DFT results

formula & space group & case & method & remark & density of states within about 0.2 eV of the Fermi level [states/eV per atom] \\
\hline
ZnRhV & P4/nmm & biaxially strained by -3% in the (001) plane, cell otherwise fixed & DFT-HSE06 & doubtful: the average over energy may be far from the value at the Fermi level itself, and can even change the other way & 0.301 \\